DFT (PBE) predicts that Ta2NbC3 (P-3m1) has an incompressibility of 316 GPa.
PET-OMat-S (machine-learned potential) gives Pt6Ni2GeSi3 (Pm) an incompressibility of 173 GPa.
PET-OMat-S (machine-learned potential) predicts that In5P4Sb (I-4m2) has an incompressibility of 52 GPa.
MEAM (force field) predicts that Al4Ni3 (C2/m) (remark: doubtful: it relaxed to a cell whose proportions differ from the given one's by over 8%) has an incompressibility of 113 GPa.
DFT (PBEsol) predicts that Ti3CN2 (P-3m1) has an incompressibility of 288 GPa.
MACE-MPA-0+D3(BJ) (machine-learned potential) predicts that Al2GaIn5P6Sb2 (Pm) has an incompressibility of 67 GPa.
DFT (PBEsol) predicts that PbCdPt (F-43m) has an incompressibility of 88 GPa.
DFT (PBEsol) predicts that scandium tantalate (ScTaO4) (I-4m2) has an incompressibility of 177 GPa.
rigid-ion Morse (force field) predicts that ZnSc2O4 spinel has an incompressibility of 168 GPa.
SevenNet-0 (machine-learned potential) predicts that NbY3O7 (Cmcm) has an incompressibility of 133 GPa.
PET-MAD-S 1.6 (machine-learned potential) predicts that In2Al4P2As3Sb (Cm) has an incompressibility of 63 GPa.
PET-OMat-S (machine-learned potential) gives AlGaMn2 (Pmmm) an incompressibility of 125 GPa.